{"compound": "cubic GaAs", "system": "As-vacancy pair (AsGa–VGa), charge -1, atom: As with 4 As at 2.49 to 2.51 Å, part of the defect", "method": "r2SCAN", "Bader charge of As (ground state) [e]": 0.06, "change in the Bader charge of As (from the perfect crystal) [e]": 0.73}